K2NaSc3Zr2O10 (Cm, no. 8)
functional: r²SCAN+rVV10
calculated energy gap: 4.78 eV

iron orthosilicate olivine
functional: r²SCAN+U
density: 4.37 g/cm³
experimental value: density = 4.35 g/cm³ (fayalite, 293 K)

TlAcO3 (Pnma, no. 62)
functional: r2SCAN
net magnetization: 0.00 Bohr magnetons per atom

PbF2 (lead fluoride) (P6_3/mmc, no. 194)
functional: r²SCAN+rVV10
density: 9.31 g/cm³
energy above the convex hull of competing phases: 96 meV atom⁻¹
cohesive energy per atom: 4.09 eV per atom
experimental value: PbF2 (phase not stated): density = 8.2 g/cm³ (given as relative density), cohesive energy = 3.51 eV per atom (heats of formation)

Hf5Sn2Se12 (R-3m, no. 166)
functional: HSE06
calculated min. direct gap: 1.65 eV

HfNi2CdSb2 (R3m, no. 160)
functional: PBEsol
net magnetization: 0.00 Bohr magnetons per atom

KCuMn3S4 (Cmme, no. 67)
functional: r2SCAN
E_form: -1.02 eV per atom

WB3P5 (P6_3mc, no. 186)
functional: r2SCAN
calculated volume deformation potential aV of the bandgap: 0.56 eV
pressure coefficient of the energy gap (dE_g/dp): -3.4 meV per GPa
calculated dE_g^dir/d ln V: -1.67 eV

half-Heusler LuPdSb (F-43m)
functional: r2SCAN
bulk modulus K: 102 GPa

K2W3Mo3Te6 (P-6, no. 174)
functional: r²SCAN with spin-orbit coupling
spin splitting at the top of the valence band with the r2SCAN meta-GGA: 9 meV
r2SCAN spin splitting at the conduction band minimum: 37 meV
valence-band-edge valley splitting calculated with r²SCAN: 9 meV

YAuTe2 (P3m1, no. 156)
functional: r²SCAN+rVV10
net magnetization: 0.00 Bohr magnetons per atom

IrSbP (P2_1, no. 4)
functional: r²SCAN+rVV10
E_form: -0.56 eV per atom